Calculations on the (10$\bar{1}$1) facet of Pt$_2$Ag$_3$ in R$\bar{3}$m (7.2 Å film) with MS-PBEl yield a density of states within about 0.2 eV of the Fermi energy of 0.518 states/eV per atom. Calculations on CaHSBr in P6$_3$mc with r²SCAN+SOC (remark: doubtful: it includes the strain energy of another functional's geometry) yield a formation enthalpy of -1.58 eV/atom. Calculations on CsMgH3 in R-3m with SOGGA11 yield a calculated largest energy gap near the Fermi level of 2.297 eV and a calculated HOMO-LUMO energy gap ΔE$_{HL}$ of 2.297 eV. With DFT-LDA, we obtain for the (100) facet of In$_5$N$_2$P$_2$Sb in I$\bar{4}$m2 (3.9 Å film) (remark: doubtful: the gap is so narrow that the bands may be crossed or inverted) a calculated direct band gap of 0.177 eV. With HSE, we obtain for the (101) facet of Ba$_5$Ag in P4/mmm (8.1 Å film) an E$_{vac}$ − E$_F$ of 2.34 eV. Calculations on germanium at the indium position in Mg$_2$InPN$_4$ in Pmn2$_1$ (1 in 8) with PBEsol+D3 (remark: doubtful: it includes the strain energy of another functional's geometry) yield a substitution energy E$_{sub}$ of 1.14 eV. With GGA-PBEsol, we obtain for WRuCu$_2$Al$_6$ in Amm2 (remark: without LO-TO splitting) a highest phonon wavenumber at q = 0 (without LO–TO splitting) of 381 cm^-1. With r²SCAN, we obtain for P substituting for S in Mg4SSe3 in Pmn21 (1 in 4) a total spin magnetic moment of the cell of 1 μ_B and a largest local magnetic moment (spin contribution) of 0.469 μ_B.